Calculated properties

With B3PW91, we obtain for Sr2HgO2Cl2 [C2/m] a calculated direct band gap of 5.658 eV.

Calculations on Zn2Cd2SeS3 [#1] with BLYP yield an effective mass of electrons of 0.10 m_0.

With MACE-MPA-0+D3(BJ) (machine-learned potential), we obtain for MgYScHfO6 [#146] (biaxial ε∥ = -3.6%, (0001) plane) an E_strain of 33.25 meV atom⁻¹ and a mean in-plane stress σ∥ (positive = tensile) of -12.56 GPa.

With r²SCAN, we obtain for Sc5GaN6 [#10] an effective mass of electrons of 0.28 m_0.